Simulation summary

Within rev-vdW-DF2, galena (PbS) (Fm3̄m, no. 225) is found to have a compression modulus of 53 GPa. As measured, it has a bulk modulus of 52.88 GPa (galena, 298 K). Within DFT (PBEsol), YWN3 (C2/m) is found to have a compression modulus of 162 GPa. monoclinic Hf₂Mo₃Si₄ (P2₁/c, no. 14) was studied in DFT (PBEsol), where its compression modulus equals 206 GPa. spinel Mg₂VO₄ was studied in MACE-MPA-0 (machine-learned potential), where its compression modulus equals 156 GPa.